Relaxed structures from a DFT study of the gas-phase protolysis Sc(NH2)Br2 + NH3 → Sc(NH2)2Br + HBr

They can include metastable forms and fragments. Learned potentials proposed many of the starting structures.

The reactants' complex (2 Br, 5 H, 2 N and 1 Sc atoms, singlet), relaxed in ωB97X-D3(BJ):
10
pbc="F F F"
Sc -0.108 -0.903 -0.031
Br -2.536 -1.398 0.055
Br 1.484 -1.819 -1.695
N 0.687 -0.497 1.711
H 1.676 -0.526 1.932
H 0.172 -0.367 2.575
N -0.317 1.138 -1.014
H -1.298 1.349 -1.181
H 0.074 1.88 -0.441
H 0.165 1.143 -1.91
